DFT results

(100) TiSi2-type Ge2Ti surface, 6.2 Å slab | LDA | density of states within about 0.2 eV of the Fermi energy 0.882 states/eV per atom